{"formula": "MoO2I2 (g) + 2 SiH4 (g) = Mo (s) + 2 SiO (g) + 3 H2 (g) + 2 HI (g)", "xc": "optB88-vdW//rev-vdW-DF2", "remark": "this method missed its lab check, putting depositions too far uphill", "reaction energy (electronic) [eV]": 3.36, "ΔG_rxn (200 °C, each gas at 1 bar) [eV]": 0.72, "ΔG_rxn (300 °C, each gas at 1 bar) [eV]": 0.22, "ΔG_rxn (400 °C, each gas at 1 bar) [eV]": -0.29}
{"formula": "BN", "sg": "F-43m", "case": "vacancy of B next to a vacancy of N, charge +2, spin 1, about C3v symmetry, nucleus: B with 4 N at 1.56 to 1.57 Å, 3.86 Å from the atom with the most spin, mean of 6 alike", "xc": "DD-PBE0 on HSE06 geometries", "a_iso(¹¹B) [MHz]": 0.62, "dipolar hyperfine coupling T of ¹¹B (A∥ = a_iso + 2T) [MHz]": 0.41, "¹¹B nuclear quadrupole coupling eQV_zz/h [MHz]": 0.08, "spin density integrated over the atom's Voronoi cell [electrons]": 0.004}
{"formula": "interstitial H at the coincidence interface of Si-terminated CoSi2(111) with two sheets of graphene", "case": "one solute atom per 1.10 nm², matched at 3:7 surface cells, rotated by 10.9°, graphene strained by 0.1% and 0.1%", "xc": "r2SCAN+rVV10", "remark": "not checked against measurements; an idealized interface, with no sites tried inside the graphene", "free-surface segregation energy from an interstitial site in bulk CoSi2 (negative if bound) (solute on the graphene fracture surface) [eV]": 0.61}
{"formula": "reaction Ru(PhEt)(chd)* → Ru(chd)* + PhEt* on Ru(10-15)", "case": "PhEt: ethylbenzene, chd: 1,3-cyclohexadiene", "xc": "RPBE//rev-vdW-DF2", "remark": "the barrier may be too low, as DFT didn't follow the whole path", "ETS − E(gas-phase reactant) [eV]": -2.34}
{"formula": "4H-silicon carbide", "sg": "P63mc", "case": "O–C defect pair (O(i)–C(i)), 4H polytype, charge 0, on the C site with 4 Si at 1.88 to 1.90 Å, atom: Si with 1 O at 1.66 Å and 3 C at 1.84 to 1.86 Å, 1.7 Å from the defect", "xc": "r2SCAN ΔSCF", "remark": "such values missed their lab check; the frozen core may make Si's shifts 10 to 20% too large", "Si 2p XPS chemical shift vs. the equivalent site in the defect-free crystal [eV]": 0.72, "Si 2p binding energy minus its site-averaged value in the defect-free lattice [eV]": 0.74, "initial-state component of the silicon 2p XPS chemical shift, referenced to the same crystallographic site in the defect-free host [eV]": 0.57, "final-state term of the Si 2p CLS (referenced to the equivalent site in the defect-free bulk) [eV]": 0.15}
{"formula": "transition state of the gas-phase ligand exchange SiH3N(CH3)2 + AlH(CH3)2 → SiH4 + Al(N(CH3)2)(CH3)2", "case": "singlet path", "xc": "ωB97X-D3(BJ)", "forming Al–N bond length [Å]": 1.91, "Al–N Mayer bond order (forming bond)": 0.65}
{"formula": "low-cristobalite SiO2(101) with 4.9 F per nm²", "case": "ligand transfer F* + AlCl2(CH3) → Cl* + AlFCl(CH3), which hands Cl to a top Si atom (originally bonded to 3 O and 1 F), 1.63 nm² cell", "xc": "transition-state theory on ωB97M-V//r2SCAN+rVV10 with a CCSD(T) cluster correction", "remark": "r2SCAN+rVV10 missed its lab check on barriers; a higher saddle may lie on the way; the products lie above the transition state", "log10 of the gas-surface reaction rate per open site in s⁻¹ at 1 Torr and 150 °C, gas phase as the initial state": -5.0, "log10 of the gas-surface reaction rate per open site in s⁻¹ at 1 Torr and 250 °C, gas phase as the initial state": -4.0, "log10 of the gas-surface reaction rate per open site in s⁻¹ at 1 Torr and 350 °C, gas phase as the initial state": -3.4, "base-10 logarithm of the forward rate constant in s⁻¹ at 150 °C, with the adsorbed state as the initial state": 0.3, "base-10 logarithm of the forward rate constant in s⁻¹ at 250 °C, with the adsorbed state as the initial state": 2.5, "base-10 logarithm of the forward rate constant in s⁻¹ at 350 °C, with the adsorbed state as the initial state": 4.0}
{"formula": "single Ru-for-Cu substitution in the uppermost atomic plane of Cu(100)", "xc": "rev-vdW-DF2", "remark": "this method missed its lab check on pure metals", "Ru_Cu defect formation energy with chemical potentials from solid Ru and solid Cu [eV]": 1.80, "E_seg (vs. equivalent site 5.4 Å deep, negative when this site is preferred) [eV]": 0.83}
{"formula": "the gas-phase dissociative electron attachment e⁻ + In(EtCp)Me2 → InMe2⁻ + EtCp", "xc": "ωB97M-V//ωB97X-D3(BJ)", "remark": "not checked against measurements", "thermodynamic threshold (T = 0 K) [eV]": 1.31}
{"formula": "gaseous BH2(CF3)", "xc": "PBE0-D3(BJ)", "electric dipole moment [D]": 1.88, "E_HOMO [eV]": -10.14, "theoretical HOMO–LUMO gap [eV]": 7.38, "zero-point vibrational energy (ZPVE) [kJ mol⁻¹]": 90.3, "S°(298 K) [J/(mol K)]": 305, "strongest IR band position (harmonic) [cm^-1]": 1179}
{"formula": "iridium", "sg": "Fm-3m", "case": "unsupported (111) film with a thickness of 0.67 nm, made, 3 atomic layers, with 7.8 N atoms/nm² adsorbed in an ordered layer on the top face", "xc": "DFT (r2SCAN)", "remark": "the adsorbed layer is unstable against desorbing as molecules", "geometry-optimised interlayer separation (layers 1 and 2 from the top) [Å]": 2.269, "geometry-optimised interlayer separation (layers 2 and 3 from the top) [Å]": 2.162}
{"formula": "amorphous Ga2O3", "case": "Ga atom (bonded to 4 O; to 5 O without the defect; 3.90 Å from the defect) at an O vacancy (charge +2; the missing O was bonded to 3 Ga; nearest metals Ga at 1.9 Å, Ga at 2.0 Å, Ga at 2.1 Å, Ga at 2.7 Å and Ga at 2.9 Å)", "xc": "LAK on r2SCAN geometries", "remark": "such values missed their lab check; a learned potential made the glass", "C_Q (e²qQ/h) of ⁷¹Ga [MHz]": 23.9}
{"formula": "reaction 3 Rh(CH2CHCH2)3(g) + 4/3 Si3H8(g) → Rh3Si4(s) + 9 CH3CHCH2(g) + 5/6 H2(g)", "xc": "optB88-vdW//rev-vdW-DF2", "remark": "this method missed its lab check, putting depositions too far uphill", "reaction energy (electronic) [eV]": -11.17, "ΔG_rxn (200 °C, each gas at 1 bar) [eV]": -15.01, "ΔG_rxn (300 °C, each gas at 1 bar) [eV]": -15.89, "ΔG_rxn (400 °C, each gas at 1 bar) [eV]": -16.75}
{"formula": "gas-phase dissociation Hf(NMe2)2(OEt)⁻ → Hf(NMe2)(OEt) + NMe2⁻", "xc": "ωB97M-V//ωB97X-D3(BJ)", "remark": "not checked against measurements", "dissociation energy (T = 0 K) [eV]": 3.36}
{"formula": "amorphous multicomponent oxide with In, Ga and Zn cations in a mole ratio of 3:1:2", "case": "O atom (neighbours Ga at 1.91 Å (which has 4 O), In at 2.14 Å (5 O), In at 2.14 Å (5 O); 2.58 Å from the defect) at an O vacancy (charge +2; the missing O was bonded to 3 In; nearest metals In at 2.1 Å, In at 2.2 Å, In at 2.6 Å, In at 2.7 Å and Zn at 3.6 Å)", "xc": "DFT (r2SCAN)", "remark": "such values missed their lab check; a learned potential made the glass; the sign means little, as η is near 1", "¹⁷O quadrupolar coupling constant C_Q [MHz]": -4.63, "electric-field-gradient (EFG) asymmetry η": 0.96}
{"formula": "gas-phase reaction Al(C2H5)2(MeCp) → AlH(C2H5)(MeCp) + C2H4", "xc": "optB88-vdW//PBE0-D3(BJ)", "remark": "the same calculation in ωB97M-V missed its lab check", "ΔH_rxn at 298 K [kJ mol⁻¹]": 104.3}
{"formula": "Mo3Al", "sg": "Pm-3n", "case": "neutral vacant Mo site, removed Mo referred to the pure element", "xc": "DFT (r2SCAN)", "remark": "not checked against measurements", "formation energy E_f [eV]": 3.36}
{"formula": "gas-phase DEA reaction SnBr3 + e⁻ → SnBr2 + Br⁻", "xc": "B2GP-PLYP-D3(BJ)//ωB97X-D3(BJ)", "remark": "not checked against measurements", "thermodynamic threshold (T = 0 K) [eV]": -1.85}
{"formula": "unsaturated bond on a Ga atom bonded to three N atoms, close to the interface of SiO2 on the polar faces of Al0.25Ga0.75N", "case": "0.6 Å into the Al0.25Ga0.75N from interface 1, the metal face, (0001), of Al0.25Ga0.75N against SiO2, total charge 0, reaction: Ga• + HCl → Ga-Cl + H", "xc": "HISS", "remark": "one path at one site in one model; the released atom ends up bonded, not free; an end point may not be fully relaxed; may include a change elsewhere in the stack; more than one step, with one saddle converged; not checked against measurements", "ΔETS vs. DB⁰ + HCl(g) [eV]": 0.85}
{"formula": "HZO", "sg": "Cmmm", "case": "Hf-site Sb", "xc": "r2SCAN with HSE06 band edges", "remark": "this method missed its lab check", "maximum stable charge state, q_max [e]": 1, "lowest stable net charge [e]": -1}
{"formula": "Sb adatom on a free-standing 1H-MoS2 monolayer with two neighbouring V_S2 column vacancies, top and bottom S missing in each", "xc": "r2SCAN+rVV10", "remark": "not checked against measurements; leaving the opening costs more", "ΔE‡ for passage through the sheet, relative to the landing site [eV]": 2.66}
{"formula": "gas-phase dissociative ionization e⁻ + Cu(OH)(Me-amd) → Cu(Me-amd)⁺ + OH + 2 e⁻", "case": "Me-amd: N,N'-dimethylacetamidinato", "xc": "PBE0-D3(BJ)//ωB97X-D3(BJ)", "remark": "not checked against measurements", "thermodynamic threshold (T = 0 K) [eV]": 9.98}
{"formula": "gaseous SiF3(OiPr)", "case": "name: trifluoro(isopropoxy)silane", "xc": "binary-encounter-Bethe (BEB) theory on Hartree-Fock orbitals with an ωB97M-V threshold", "remark": "not checked against measurements", "⟨σ_ion v⟩ for Maxwellian electrons at kT_e = 2 eV [m³/s]": 7.2e-17, "⟨σ_ion v⟩ for Maxwellian electrons at kT_e = 3 eV [m³/s]": 9e-16, "⟨σ_ion v⟩ for Maxwellian electrons at kT_e = 5 eV [m³/s]": 8.7e-15, "⟨σ_ion v⟩ for Maxwellian electrons at kT_e = 10 eV [m³/s]": 6.3e-14}
{"formula": "Ni/Si-terminated NiSi(111) bearing a Cp adlayer", "case": "1.54 nm² cell", "xc": "r2SCAN+rVV10//rev-vdW-DF2", "remark": "not checked against measurements; the surface itself rearranges", "integral formation energy per adsorbate at 3.9 nm⁻², CH4(g)/H2(g) references [eV]": 5.51}
{"formula": "a-InGaZnO4 model prepared by cooling at 3 K/ps", "case": "O atom (bonded to 1 In and 2 Zn; to 2 In and 2 Zn without the defect; 2.57 Å from the defect) at an O vacancy (charge +2; the missing O was bonded to 2 In and 1 Ga; nearest metals In at 2.5 Å, In at 2.6 Å, Ga at 2.6 Å, Ga at 3.2 Å and Zn at 3.2 Å)", "xc": "DFT (r2SCAN)", "remark": "such values missed their lab check; a learned potential made the glass", "¹⁷O quadrupolar coupling constant C_Q [MHz]": 4.10, "electric-field-gradient (EFG) asymmetry η": 0.52}
{"formula": "the gas-phase dissociative electron attachment e⁻ + InMe(NiPr2) → In(NiPr2) + CH3⁻", "xc": "PBE0-D3(BJ)//ωB97X-D3(BJ)", "remark": "not checked against measurements", "thermodynamic threshold (T = 0 K) [eV]": 0.81}
{"formula": "gaseous RuCpH(CO)2", "case": "name: dicarbonyl(cyclopentadienyl)hydridoruthenium", "xc": "binary-encounter-Bethe (BEB) theory on Hartree-Fock orbitals with an ωB97M-V threshold", "remark": "not checked against measurements; Hartree-Fock's electronic state may differ from DFT's", "10 eV total electron ionisation (EI) cross-section [Å²]": 0.338, "12 eV total electron ionisation (EI) cross-section [Å²]": 1.10, "15 eV total electron ionisation (EI) cross-section [Å²]": 2.77, "20 eV total electron ionisation (EI) cross-section [Å²]": 6.44, "30 eV total electron ionisation (EI) cross-section [Å²]": 12.8, "50 eV total electron ionisation (EI) cross-section [Å²]": 18.6}
{"formula": "loss of a neutral Pt atom from gaseous PtF⁺ to give F⁺", "xc": "ωB97M-V//ωB97X-D3(BJ)", "remark": "not checked against measurements; includes a large, rough spin-orbit shift; a ground state's spin is unsure", "dissociation energy (T = 0 K) [eV]": 11.17}
{"formula": "amorphous multicomponent oxide with In, Ga and Zn cations in a mole ratio of 1:4:1", "case": "Ga atom (bonded to 5 O; 2.56 Å from the defect) at interstitial H (charge -1; as a hydroxyl; nearest metals Ga at 2.6 Å, In at 2.7 Å, In at 2.8 Å, In at 2.9 Å and Zn at 2.9 Å)", "xc": "LAK on r2SCAN geometries", "remark": "such values missed their lab check; a learned potential made the glass; metals trap two of the electrons, and in HSE06 such forms are almost never as stable as charge +1; includes a lasting rearrangement of the glass", "C_Q (e²qQ/h) of ⁷¹Ga [MHz]": -8.3}
{"formula": "Sm-doped antipolar orthorhombic Pbca ZrO2 with 12.5% Sm on the cation sites and 3.12% charge-compensating O vacancies on the O sites", "case": "stress-free, one quasi-random Zr28Sm4O62 cell", "xc": "HSE06 on r2SCAN+rVV10 geometries", "remark": "not checked against measurements; a more distorted form of the stress-free polar phase is lower", "ΔE relative to the polar Pca2_1 phase [meV per formula unit]": -8.1}
{"formula": "dissociative ionization of gaseous CHF2CF2 by electron impact to give CHF2 + CF2⁺ + 2 e⁻", "case": "parent molecule: 1,1,2,2-tetrafluoroethyl radical", "xc": "CCSD(T)//ωB97X-D3(BJ)", "remark": "not checked against measurements", "thermodynamic threshold (T = 0 K) [eV]": 13.68}
{"formula": "isolated slab with 2 metal-atom layers built from bulk non-polar Pbcn HfO2 in the (100) orientation", "case": "indexed on a 4.9 × 5.7 × 5.2 Å cell, bare", "xc": "LDA on r2SCAN+rVV10 geometries", "remark": "not checked against measurements", "parent bulk phase energy with the monoclinic (P21/c) bulk set to zero [meV per cation]": 184.9}